Calculated properties

[r²SCAN] Y(OH)Se (P21/m): mean Bader basin volume (Y) = 14.1 Å³, mean Bader basin volume (O) = 15.0 Å³, mean Bader basin volume (H) = 2.5 Å³, mean Bader basin volume (Se) = 35.6 Å³
[r2SCAN+rVV10] monoclinic C₉H₇NO₂ (P2₁, #4): energy of formation = -0.23 eV/atom
[r²SCAN] trigonal CHfSnZr (P3̄m1, #164): interband ε2 (3 eV) = 15, interband ε2 (5 eV) = 12
[r2SCAN+rVV10] monoclinic AcBiCs₂S₄ (P2/m, #10): electron mass (along b) = 0.19 m_e, electron mass (at 7° from [101]) = 0.70 m_e, electron mass (along [10−1]) = 2.3 m_e